Simulation summary

| formula | case | method | remark | log10 of the uptake rate on Mo(110) over that on SiO2 (150 °C) | log10 of the uptake rate on Mo(110) over that on SiO2 (250 °C) | log10 of the uptake rate on Mo(110) over that on SiO2 (350 °C) |
|---|---|---|---|---|---|---|
| pristine Mo(110) compared to a-SiO2 with a surface OH density of 4.1 per nm² | initial uptake of HfCl4 after the inhibitor 3-hexyne (100 Pa; a layer with a one-molecule gap in each cell wherever it stays), P_prec = 10 Pa | transition-state theory on rev-vdW-DF2//r2SCAN+rVV10 (no better than guessing on published processes) | this method missed its lab check on sticking probabilities; first steps on ideal surfaces, not a film's selectivity; one patch of a glass that a learned potential made; the slab has a lower form; this approach missed its lab check on selectivity; uptake on Mo(110) is rough | -3.9 | -3.5 | -3.1 |